tetragonal Ni9ZnSb2 (space group P4/mmm), point defect Ga_Zn, on 1 of 4 sublattice sites
functional: PET-OMat-S (machine-learned potential)
substitutional energy: -0.7 eV

In7GaAs6Sb2 (space group Pm), Hg substituting for In (site 6 of 7), 1 in 14
functional: MACE-MPA-0 (machine-learned potential)
substitutional energy: 0.7 eV